Simulation summary

We ran HSE06 ΔSCF on r2SCAN geometries on a Ga atom (neighbours O at 1.80, 1.81 and 1.84 Å; H at 1.70 Å; nearest metal Zn at 3.02 Å; 1.7 Å from the defect) at an O vacancy holding one H (charge -1; as H on metal; the missing O was bonded to 1 In, 1 Ga and 2 Zn; nearest metals Ga at 1.9 Å, Zn at 2.1 Å, In at 2.3 Å, Ga at 2.4 Å and Zn at 2.5 Å) in amorphous InGaZnO4 quenched at 270 K/ps (remark: not checked against measurements; a learned potential made the glass; metals trap two of the electrons, and in HSE06 such forms are almost never as stable as charge +1; without the cell's charged background, about 0.2 eV higher per unit of positive charge) and found that its XPS chemical shift ΔEb of the Ga 2p level relative to its mean in the defect-free film is -0.19 eV.